Formula; Symmetry; System; Theory; Atomic volume [Å³ per atom]
Mn1 Pt7; I4/mmm, no. 139; -; MACE-MPA-0 (machine-learned potential); 15.5
Ac2 H4 S1; R-3m, no. 166; -; r²SCAN; 16.6
MnAu4Mg3; I4/mmm; +1.5% biaxial strain in the (001) plane; SevenNet-0 (machine-learned potential); 17.6
H1 La1 S1; P-6m2, no. 187; -; r²SCAN; 18.3